With DFT (PBEsol), we obtain for Pd2AlGaTe8 (space group #2) a mean nearest-neighbour (NN) distance of gallium for a coordination number of 6 of 2.797 Å.